According to DFT-PBEsol, TaNb4P5 (P-6m2) (+1% biaxial strain in the (0001) plane) has an atomic volume of 15.7 A^3/atom.
At the DFT-PBE level, K$_{4}$NaCl$_{5}$ (R$\bar{3}$m) (+1.2% (0001) biaxial strain) shows a relative change in the (0001) interplanar spacing of -1.078 %.
According to HSE06@PBE, Mg$_{4}$SSe$_{3}$ (Cc) has a computed VBM–CBM gap of 3.69 eV.
According to DFT (LDA), a nanosheet of ScGeGaTe$_{4}$ (lattice parameters set to ScGeSbTe$_{4}$ values) (remark: doubtful) has a vacuum work function of 5.55 eV.